Calculated properties

tetragonal Ba4Mg5La in P4/mmm, tetragonal; SevenNet-0 (machine-learned potential); elastic modulus C44 14.15 GPa; Poisson's ratio (Hill) 0.319; polycrystalline longitudinal elastic wave velocity vl 2.918 km/s; transverse wave speed cT in a polycrystalline solid 1.505 km/s; Debye temperature ΘD from the average sound velocity 147.4 K
tetragonal Ta2Co in I4/mcm, tetragonal, In-for-Ta substitution, 1 of 16 replaced; r2SCAN meta-GGA; energy of substitution 1.00 eV
Y8Cu3Au3Zn2 in I4/mmm; r2SCAN+rVV10; average volume per atom 21.8 Å³ per atom
rhombohedral Cr4SbSe8 in R-3m, rhombohedral, neutral H interstitial defect, periodic cell with 26 atoms; DFT (PBEsol); density of states within about 0.4 eV of the Fermi energy 0.373 states/eV per atom; electron spin polarization in an energy window around EF 88.85 %; total spin moment per cell 23.03 μB; maximum atom-resolved spin moment 3.065 μB
rhombohedral ScInO3 in R3, rhombohedral, Ge-for-In substitution (site 1 of 2), 1 of 8 replaced; r2SCAN meta-GGA; unit-cell edge length a 5.459 Å; c-axis length 14.53 Å; ⟨dNN⟩ (dopant site, 6-fold coordination) 1.964 Å; atomic volume change ΔΩ/Ω0 -3.025 %
trigonal BaOsFeO6 in P312, trigonal; DFT (PBEsol) (remark: doubtful: the run may have ended in a false, metastable or unconverged electronic or spin state); maximum atom-resolved spin moment 1.262 μB
trigonal lithium hexafluorohafnate in P-31m, trigonal; HSE06 hybrid DFT; unit-cell edge length a 4.986 Å; c-axis length 4.649 Å; vs experimental value: a = 4.969, c = 4.637 Å (Li2ZrF6 type)
2H-YCuO2, (11-20) face, thickness t = 8.8 Å; HISS (remark: doubtful: it includes the strain energy of another functional's geometry); surface energy γ 1.14 J/m^2
cubic VCrRuGa in F-43m, cubic, (110) face, thickness t = 8.4 Å; rev-vdW-DF2 (remark: doubtful); work function 4.79 eV
YRhBi2 in P4/nmm, (100) surface, 11.3 Å film; BEEF-vdW (remark: doubtful: it includes the strain energy of another functional's geometry); surface energy γ 0.64 J/m^2
trigonal W2MoSe2Te4 in P3m1, trigonal, neutral Te vacancy (site 1 of 4), 36-atom supercell, referenced to the pure elements; r2SCAN+rVV10; defect formation enthalpy ΔHf 2.61 eV
rhombohedral NaRhSe2 in R-3m, rhombohedral; r2SCAN meta-GGA; computed largest gap near EF 0.882 eV; computed E_LUMO − E_HOMO 0.882 eV
monoclinic Au2Ag8In in C2/m, monoclinic, (001) face, thickness t = 6.2 Å; HISS; computed energy band gap 0.00 eV
Cs2NH5 in Cm; PET-MAD-S 1.6+D3(BJ) (machine-learned potential); average volume per atom 19.6 Å³ per atom
orthorhombic Ti2V3Al in Amm2, orthorhombic; DFT (PBEsol); density of states within about 0.4 eV of the Fermi energy 1.321 states/eV per atom; modulus of rigidity (Hill average) 49.26 GPa; VRH Young's modulus 132.8 GPa; highest Γ-point phonon frequency of the simulation cell 378.2 1/cm; Poisson's ratio (Hill) 0.348; polycrystalline longitudinal elastic wave velocity vl 6.337 km/s
monoclinic Sc3InAl2N6 in Cm, monoclinic; DFT (PBEsol) (remark: doubtful: it relaxed to a cell whose proportions differ from the given one's by over 8%); average volume per atom 13.1 Å³ per atom